Task: estimate the DFT (LDA) result for orthorhombic ordered InP₀.₂₅As₀.₇₅ (space group Amm2) (remark: doubtful).
Answer: Debye temperature from elastic constants 242.8 K

Q: What does MACE-MPA-0 (machine-learned potential) give for monoclinic Hf₂O₂STe (space group P2₁)?
A: The Debye temperature from elastic constants is 262.7 K.

Q: What does DFT (PBEsol) give for rhombohedral ScAl₂InO₆ (space group R3)?
A: The Debye temperature from elastic constants is 682.0 K.

Task: estimate the PET-OMAD-S (machine-learned potential) result for orthorhombic Sn₂SiGe₃ (space group Imm2).
Answer: Debye temperature from elastic constants 264.7 K

Q: What does DFT (PBE) give for rhombohedral CuGaPCl (space group R3m)?
A: The Debye temperature from elastic constants is 321.6 K.

Task: estimate the DFT (r2SCAN) result for rhombohedral Li₂TaNbO₆ (space group R3).
Answer: Debye temperature from elastic constants 545.7 K

Task: estimate the PET-OMAD-S (machine-learned potential) result for monoclinic In₅AlAs₂Sb₄ (space group Pm).
Answer: Debye temperature from elastic constants 211.6 K

Task: estimate the MACE-MPA-0 (machine-learned potential) result for monoclinic HfGeZrTiO₈ (space group P2).
Answer: Debye temperature from elastic constants 411.4 K

Q: What does PET-OMAD-S (machine-learned potential) give for monoclinic Hg₃ZnS₂Te₂ (space group Cm)?
A: The Debye temperature from elastic constants is 158.1 K.

Task: estimate the PET-OMat-S (machine-learned potential) result for rhombohedral ordered PdSe₁.₇₅S₀.₂₅ (space group R3).
Answer: Debye temperature from elastic constants 170.4 K

Q: What does DFT (PBEsol) give for monoclinic ordered Sc₀.₆In₀.₄N (space group C2/m)?
A: The Debye temperature from elastic constants is 644.5 K.

Q: What does DFT (PBE) give for orthorhombic ordered In₀.₈Ga₀.₂As (space group Imm2)?
A: The Debye temperature from elastic constants is 246.9 K.